Computed values

the gas-phase reaction Fe(dmap)2 → Fe(dmap) + dmap, dmap: 1-dimethylamino-2-propoxo / PBE0-D3(BJ) (remark: a ground state's spin is unsure) / Fe-L bond length in the reactant (L = leaving ligand, bound through O) 1.872 Å / Fe-L bond length in the reactant (L = leaving ligand, bound through N) 2.219 Å / total Wiberg-Mayer bond order to the leaving ligand 0.68 / QTAIM charge of the leaving ligand in the reactant -0.66 e / D_e (frozen fragment geometries) 480 kJ mol⁻¹